1. Ti₂ReZn [P4/mmm]: r²SCAN wavelength (dip in reflectance) 540 nm, reflectance (dip in reflectance) 48 %
2. Ti₃SbS₈ [R-3m]: r²SCAN+rVV10 wavelength (dip in reflectance) 420 nm, reflectance (dip in reflectance) 23 %
3. CuTe₂ [Pnnm]: r²SCAN+rVV10 wavelength (dip in reflectance) 400 nm, reflectance (dip in reflectance) 32 %
4. LiHfPd6 [P4/mmm]: r²SCAN wavelength (dip in reflectance) 690 nm, reflectance (dip in reflectance) 47 %
5. SrLa2Zn [P4/mmm]: r²SCAN wavelength (dip in reflectance) 540 nm, reflectance (dip in reflectance) 55 %
6. Ag₃Sn [I4/mmm]: r²SCAN wavelength (dip in reflectance) 580 nm, reflectance (dip in reflectance) 61 %
7. HfNbRu₂ [Fm-3m]: r²SCAN wavelength (dip in reflectance) 740 nm, reflectance (dip in reflectance) 47 %
8. Ba₂Au₆GaGe [Immm]: r²SCAN wavelength (dip in reflectance) 440 nm, reflectance (dip in reflectance) 40 %
9. Mg2TiPd3 [Cmmm]: r²SCAN wavelength (dip in reflectance) 410 nm, reflectance (dip in reflectance) 43 %
10. MgIn [R-3m]: r²SCAN wavelength (dip in reflectance) 620 nm, reflectance (dip in reflectance) 62 %
11. BiHfGe₂O₈ [I-4m2]: r²SCAN wavelength (dip in reflectance) 440 nm, reflectance (dip in reflectance) 10 %
12. HfTa₂Mo₃ [P4/mmm]: r²SCAN wavelength (dip in reflectance) 480 nm, reflectance (dip in reflectance) 45 %